r2SCAN gives an O atom (bonded to 2 In, 1 Ga and 1 Zn; 3.32 Å from the defect) at an O vacancy holding two H (charge +2; as one H on metal and a hydroxyl; the missing O was bonded to 2 In and 1 Ga; nearest metals Ga at 1.8 Å, In at 2.3 Å, In at 2.4 Å, Zn at 3.4 Å and Zn at 3.7 Å) in In-Ga-Zn oxide (amorphous, 5:1:6 metal atomic ratio) (remark: not checked against measurements; a learned potential made the glass; without the cell's charged background, about 0.2 eV higher per unit of positive charge; with the core hole its sign may differ) an initial-state O 1s core-level binding energy shift relative to the O average in the defect-free film of -0.20 eV and an initial-state ΔBE(O 1s) vs. the same atom without the defect of -0.40 eV.
r2SCAN predicts that an O atom (bonded to 3 Ga; 2.80 Å from the defect) at an O vacancy holding one H (charge -1; as H on metal; the missing O was bonded to 3 Ga; nearest metals Ga at 1.4 Å, Ga at 1.5 Å, Ga at 2.6 Å, Ga at 2.8 Å and Ga at 3.4 Å) in amorphous form of Ga2O3 (remark: not checked against measurements; a learned potential made the glass; the structure isn't a minimum in HSE06; metals trap two of the electrons; without the cell's charged background, about 0.2 eV higher per unit of positive charge; with the core hole its sign may differ) has an initial-state O 1s core-level binding energy shift relative to the O average in the defect-free film of 0.40 eV and an initial-state ΔBE(O 1s) vs. the same atom without the defect of 0.30 eV.
r2SCAN gives an O atom (bonded to 2 In and 2 Ga; to 2 In and 1 Ga without the defect; 3.20 Å from the defect) at interstitial H (charge -1; as H on metal; nearest metals Ga at 1.8 Å, In at 1.9 Å, Ga at 2.2 Å, Ga at 3.2 Å and Ga at 3.3 Å) in amorphous In-Ga-Zn oxide (In:Ga:Zn = 1:4:1) (remark: not checked against measurements; a learned potential made the glass; usually not the lowest form at this charge; includes a lasting rearrangement of the glass; without the cell's charged background, about 0.2 eV higher per unit of positive charge; with the core hole its sign may differ) an initial-state O 1s core-level binding energy shift relative to the O average in the defect-free film of 0.05 eV and an initial-state ΔBE(O 1s) vs. the same atom without the defect of -0.24 eV.
r2SCAN predicts that an O atom (bonded to 1 Ga and 3 Zn; 3.62 Å from the defect) at an O vacancy (charge +2; the missing O was bonded to 1 Ga and 3 Zn; nearest metals Zn at 2.3 Å, Zn at 2.5 Å, Zn at 2.6 Å, Ga at 2.8 Å and Zn at 3.2 Å) in In-Ga-Zn oxide (amorphous, 1:3:6 metal atomic ratio) (remark: not checked against measurements; a learned potential made the glass; includes a lasting rearrangement of the glass; without the cell's charged background, about 0.2 eV higher per unit of positive charge; with the core hole its sign may differ) has an initial-state O 1s core-level binding energy shift relative to the O average in the defect-free film of 0.14 eV and an initial-state ΔBE(O 1s) vs. the same atom without the defect of 0.31 eV.
r2SCAN gives an O atom (bonded to 4 In; 3.49 Å from the defect) at interstitial H (charge +1; as a hydroxyl; nearest metals Zn at 2.5 Å, In at 2.8 Å, In at 2.9 Å, In at 3.0 Å and In at 3.0 Å) in amorphous In-Ga-Zn oxide (In:Ga:Zn = 10:1:1) (remark: not checked against measurements; a learned potential made the glass; the structure isn't a minimum in HSE06; includes a lasting rearrangement of the glass; without the cell's charged background, about 0.2 eV higher per unit of positive charge; with the core hole its sign may differ) an initial-state O 1s core-level binding energy shift relative to the O average in the defect-free film of -0.12 eV and an initial-state ΔBE(O 1s) vs. the same atom without the defect of 0.09 eV.
r2SCAN gives an O atom (bonded to 1 In and 3 Zn; 3.42 Å from the defect) at an O vacancy holding one H (charge +1; as H on metal; the missing O was bonded to 3 In; nearest metals In at 1.7 Å, In at 2.0 Å, In at 3.3 Å, Zn at 3.5 Å and In at 3.6 Å) in In-Zn-O in the amorphous phase (In:Zn at. ratio 2:1) (remark: not checked against measurements; a learned potential made the glass; includes a lasting rearrangement of the glass; without the cell's charged background, about 0.2 eV higher per unit of positive charge; with the core hole its sign may differ) an initial-state O 1s core-level binding energy shift relative to the O average in the defect-free film of 0.40 eV and an initial-state ΔBE(O 1s) vs. the same atom without the defect of -0.04 eV.
r2SCAN gives an O atom (neighbours Zn at 2.07 Å (which has 4 O), In at 2.12 Å (6 O), In at 2.12 Å (6 O), Zn at 2.18 Å (4 O), Zn at 2.40 Å (5 O); 2.4 Å from the defect) at an O vacancy with one H 2.6 Å away (charge -1; as H on metal; the missing O was bonded to 3 In and 1 Zn; the metals nearest to the vacant site are In at 1.8 Å, Zn at 2.3 Å, In at 2.3 Å, In at 2.6 Å and Zn at 2.8 Å) in In-Ga-Zn oxide (amorphous, 2:1:3 metal atomic ratio) (remark: not checked against measurements; a learned potential made the glass; it may ionize in a larger cell; metals trap two of the electrons, and in HSE06 such forms are almost never as stable as charge +1; without the cell's charged background, about 0.2 eV higher per unit of positive charge; with the core hole its sign may differ) an initial-state O 1s core-level binding energy shift relative to the O average in the defect-free film of -0.42 eV and an initial-state ΔBE(O 1s) vs. the same atom without the defect of -0.71 eV.
r2SCAN gives an O atom (bonded to 4 In; 2.88 Å from the defect) at interstitial H (charge +1; as a hydroxyl; nearest metals Zn at 2.4 Å, Zn at 2.5 Å, Zn at 2.5 Å, In at 2.6 Å and Zn at 2.6 Å) in In-Zn-O in the amorphous phase (In:Zn at. ratio 1:2) (remark: not checked against measurements; a learned potential made the glass; without the cell's charged background, about 0.2 eV higher per unit of positive charge; with the core hole its sign may differ) an initial-state O 1s core-level binding energy shift relative to the O average in the defect-free film of -0.04 eV and an initial-state ΔBE(O 1s) vs. the same atom without the defect of 0.05 eV.
r2SCAN predicts that an O atom (bonded to 2 In and 1 Ga; 2.64 Å from the defect) at an O vacancy (charge +2; the missing O was bonded to 2 In and 2 Ga; nearest metals Ga at 2.3 Å, Ga at 2.3 Å, In at 2.4 Å, In at 2.4 Å and In at 3.6 Å) in In-Ga-O in the amorphous phase (In:Ga at. ratio 2:1) (remark: not checked against measurements; a learned potential made the glass; without the cell's charged background, about 0.2 eV higher per unit of positive charge; with the core hole its sign may differ) has an initial-state O 1s core-level binding energy shift relative to the O average in the defect-free film of 0.86 eV and an initial-state ΔBE(O 1s) vs. the same atom without the defect of 0.64 eV.
r2SCAN predicts that an O atom (bonded to 2 Ga and 1 Zn; 3.22 Å from the defect) at an O vacancy holding one H (charge +1; as H on metal; the missing O was bonded to 1 Ga and 2 Zn; nearest metals Zn at 2.0 Å, Ga at 2.1 Å, Zn at 2.3 Å, Ga at 2.9 Å and Ga at 3.2 Å) in Ga-Zn-O in the amorphous phase (Ga:Zn at. ratio 1:1) (remark: not checked against measurements; a learned potential made the glass; without the cell's charged background, about 0.2 eV higher per unit of positive charge; with the core hole its sign may differ) has an initial-state O 1s core-level binding energy shift relative to the O average in the defect-free film of -0.13 eV and an initial-state ΔBE(O 1s) vs. the same atom without the defect of 0.20 eV.
r2SCAN gives an O atom (bonded to 2 In and 2 Zn; 2.94 Å from the defect) at an O vacancy with one H 2.4 Å away (charge -1; as H on metal; the missing O was bonded to 3 In and 1 Ga; the metals nearest to the vacant site are Ga at 1.4 Å, In at 1.9 Å, In at 2.1 Å, In at 2.5 Å and Ga at 3.4 Å) in amorphous InGaZnO4 (remark: not checked against measurements; a learned potential made the glass; it may ionize in a larger cell; metals trap two of the electrons, and in HSE06 such forms are almost never as stable as charge +1; without the cell's charged background, about 0.2 eV higher per unit of positive charge; with the core hole its sign may differ) an initial-state O 1s core-level binding energy shift relative to the O average in the defect-free film of -0.70 eV and an initial-state ΔBE(O 1s) vs. the same atom without the defect of -0.14 eV.
r2SCAN predicts that an O atom (bonded to 4 In; 3.86 Å from the defect) at an O vacancy holding two H (charge 0; as two H on metals; the missing O was bonded to 1 In and 2 Zn; nearest metals Zn at 2.0 Å, In at 2.0 Å, Zn at 2.3 Å, In at 3.2 Å and Ga at 3.5 Å) in In-Ga-Zn oxide (amorphous, 3:1:2 metal atomic ratio) (remark: not checked against measurements; a learned potential made the glass; with the core hole its sign may differ) has an initial-state O 1s core-level binding energy shift relative to the O average in the defect-free film of -0.02 eV and an initial-state ΔBE(O 1s) vs. the same atom without the defect of 0.01 eV.
r2SCAN gives an O atom (bonded to 1 In and 2 Ga; 2.95 Å from the defect) at an O vacancy with one H 3.2 Å away (charge -1; as H on metal; the missing O was bonded to 2 In, 1 Ga and 1 Zn; the metals nearest to the vacant site are Ga at 1.5 Å, In at 1.9 Å, In at 2.1 Å, Ga at 3.7 Å and In at 3.8 Å) in amorphous In-Ga-Zn oxide (In:Ga:Zn = 4:1:1) (remark: not checked against measurements; a learned potential made the glass; it may ionize in a larger cell; metals trap two of the electrons, and in HSE06 such forms are almost never as stable as charge +1; includes a lasting rearrangement of the glass; without the cell's charged background, about 0.2 eV higher per unit of positive charge; with the core hole its sign may differ) an initial-state O 1s core-level binding energy shift relative to the O average in the defect-free film of 0.21 eV and an initial-state ΔBE(O 1s) vs. the same atom without the defect of -0.04 eV.
r2SCAN predicts that an O atom (bonded to 3 In; 1.45 Å from the defect) at interstitial H (charge -1; as a hydroxyl; nearest metals In at 2.5 Å, In at 2.5 Å, Ga at 2.5 Å, Ga at 2.6 Å and In at 2.6 Å) in In-Ga-O in the amorphous phase (In:Ga at. ratio 1:2) (remark: not checked against measurements; a learned potential made the glass; metals trap two of the electrons, and in HSE06 such forms are almost never as stable as charge +1; without the cell's charged background, about 0.2 eV higher per unit of positive charge; with the core hole its sign may differ) has an initial-state O 1s core-level binding energy shift relative to the O average in the defect-free film of -0.25 eV and an initial-state ΔBE(O 1s) vs. the same atom without the defect of 0.17 eV.
r2SCAN gives an O atom (bonded to 2 Ga and 1 Zn; 3.04 Å from the defect) at interstitial H (charge -1; as a hydroxyl; nearest metals Ga at 2.4 Å, Zn at 2.5 Å, Zn at 2.5 Å, Ga at 2.6 Å and Ga at 2.7 Å) in Ga-Zn-O in the amorphous phase (Ga:Zn at. ratio 5:1) (remark: not checked against measurements; a learned potential made the glass; metals trap two of the electrons; includes a lasting rearrangement of the glass; without the cell's charged background, about 0.2 eV higher per unit of positive charge; with the core hole its sign may differ) an initial-state O 1s core-level binding energy shift relative to the O average in the defect-free film of -0.36 eV and an initial-state ΔBE(O 1s) vs. the same atom without the defect of -0.55 eV.
r2SCAN gives an O atom (bonded to 2 In and 1 Ga; 2.97 Å from the defect) at an O vacancy (charge 0; the missing O was bonded to 1 In and 2 Ga; nearest metals In at 1.6 Å, Ga at 1.7 Å, Ga at 2.2 Å, Zn at 3.4 Å and Zn at 3.5 Å) in In-Ga-Zn oxide (amorphous, 2:1:1 metal atomic ratio) (remark: not checked against measurements; a learned potential made the glass; with the core hole its sign may differ) an initial-state O 1s core-level binding energy shift relative to the O average in the defect-free film of -0.45 eV and an initial-state ΔBE(O 1s) vs. the same atom without the defect of -0.33 eV.
r2SCAN predicts that an O atom (neighbours Ga at 1.84 Å (which has 4 O), Ga at 1.88 Å (4 O), Ga at 1.92 Å (5 O); 1.85 Å from the defect) at an O vacancy (charge +2; the missing O was bonded to 2 Ga and 1 Zn; nearest metals Ga at 1.9 Å, Ga at 2.2 Å, Zn at 2.5 Å, Ga at 3.4 Å and Ga at 3.5 Å) in Ga-Zn-O in the amorphous phase (Ga:Zn at. ratio 2:1) (remark: not checked against measurements; a learned potential made the glass; without the cell's charged background, about 0.2 eV higher per unit of positive charge; with the core hole its sign may differ) has an initial-state O 1s core-level binding energy shift relative to the O average in the defect-free film of 1.13 eV and an initial-state ΔBE(O 1s) vs. the same atom without the defect of 1.15 eV.
r2SCAN predicts that an O atom (bonded to 2 In, 1 Ga and 1 Zn; 2.93 Å from the defect) at interstitial H (charge -1; as a hydroxyl; nearest metals Ga at 2.3 Å, Ga at 2.3 Å, Ga at 2.7 Å, In at 2.8 Å and In at 2.9 Å) in In-Ga-Zn oxide (amorphous, 2:3:1 metal atomic ratio) (remark: not checked against measurements; a learned potential made the glass; metals trap two of the electrons, and in HSE06 such forms are almost never as stable as charge +1; without the cell's charged background, about 0.2 eV higher per unit of positive charge; with the core hole its sign may differ) has an initial-state O 1s core-level binding energy shift relative to the O average in the defect-free film of 0.57 eV and an initial-state ΔBE(O 1s) vs. the same atom without the defect of -0.25 eV.
r2SCAN predicts that an O atom (bonded to 1 Ga and 3 Zn; 3.20 Å from the defect) at an O vacancy (charge 0; the missing O was bonded to 1 Ga and 3 Zn; nearest metals Zn at 1.4 Å, Ga at 1.7 Å, Zn at 1.9 Å, Zn at 2.4 Å and Zn at 3.4 Å) in Ga-Zn-O in the amorphous phase (Ga:Zn at. ratio 1:2) (remark: not checked against measurements; a learned potential made the glass; with the core hole its sign may differ) has an initial-state O 1s core-level binding energy shift relative to the O average in the defect-free film of 0.04 eV and an initial-state ΔBE(O 1s) vs. the same atom without the defect of -0.21 eV.
r2SCAN predicts that an O atom (bonded to 4 Zn; 2.82 Å from the defect) at an O vacancy holding two H (charge 0; as two H on metals; the missing O was bonded to 2 In and 2 Zn; nearest metals Zn at 2.1 Å, Zn at 2.1 Å, In at 2.2 Å, In at 2.8 Å and Zn at 3.2 Å) in In-Zn-O in the amorphous phase (In:Zn at. ratio 1:5) (remark: not checked against measurements; a learned potential made the glass; with the core hole its sign may differ) has an initial-state O 1s core-level binding energy shift relative to the O average in the defect-free film of -0.02 eV and an initial-state ΔBE(O 1s) vs. the same atom without the defect of -0.11 eV.
r2SCAN predicts that an O atom (bonded to 2 In and 2 Zn; 3.09 Å from the defect) at interstitial H (charge +1; as a hydroxyl; nearest metals Zn at 2.4 Å, In at 2.5 Å, Zn at 2.5 Å, In at 2.6 Å and Zn at 3.0 Å) in In-Zn-O in the amorphous phase (In:Zn at. ratio 1:3) (remark: not checked against measurements; a learned potential made the glass; without the cell's charged background, about 0.2 eV higher per unit of positive charge; with the core hole its sign may differ) has an initial-state O 1s core-level binding energy shift relative to the O average in the defect-free film of 0.23 eV and an initial-state ΔBE(O 1s) vs. the same atom without the defect of 0.28 eV.
r2SCAN gives an O atom (bonded to 2 Ga and 2 Zn; 2.86 Å from the defect) at an O vacancy holding one H (charge -1; as H on metal; the missing O was bonded to 1 In and 2 Ga; nearest metals Ga at 1.9 Å, In at 2.0 Å, Ga at 2.5 Å, Zn at 2.7 Å and In at 3.1 Å) in In-Ga-Zn oxide (amorphous, 1:2:1 metal atomic ratio) (remark: not checked against measurements; a learned potential made the glass; metals trap two of the electrons, and in HSE06 such forms are almost never as stable as charge +1; includes a lasting rearrangement of the glass; without the cell's charged background, about 0.2 eV higher per unit of positive charge; with the core hole its sign may differ) an initial-state O 1s core-level binding energy shift relative to the O average in the defect-free film of -0.10 eV and an initial-state ΔBE(O 1s) vs. the same atom without the defect of -0.05 eV.
r2SCAN predicts that an O atom (bonded to 4 Zn; 2.70 Å from the defect) at interstitial H (charge -1; as H on metal; nearest metals Zn at 1.8 Å, Zn at 1.8 Å, Zn at 2.6 Å, Zn at 2.8 Å and Zn at 2.8 Å) in amorphous Ga-Zn oxide (Ga:Zn = 1:5) (remark: not checked against measurements; a learned potential made the glass; usually not the lowest form at this charge; without the cell's charged background, about 0.2 eV higher per unit of positive charge; with the core hole its sign may differ) has an initial-state O 1s core-level binding energy shift relative to the O average in the defect-free film of -0.32 eV and an initial-state ΔBE(O 1s) vs. the same atom without the defect of -0.16 eV.
r2SCAN predicts that an O atom (bonded to 2 In and 2 Zn; 3.58 Å from the defect) at an O vacancy with one H 2.1 Å away (charge -1; as H on metal; the missing O was bonded to 1 In and 3 Zn; the metals nearest to the vacant site are Zn at 1.6 Å, Zn at 1.9 Å, In at 2.0 Å, Zn at 2.7 Å and Zn at 3.3 Å) in amorphous In-Ga-Zn oxide (In:Ga:Zn = 3:1:1) (remark: not checked against measurements; a learned potential made the glass; it may ionize in a larger cell; metals trap two of the electrons, and in HSE06 such forms are almost never as stable as charge +1; without the cell's charged background, about 0.2 eV higher per unit of positive charge; with the core hole its sign may differ) has an initial-state O 1s core-level binding energy shift relative to the O average in the defect-free film of 0.07 eV and an initial-state ΔBE(O 1s) vs. the same atom without the defect of 0.05 eV.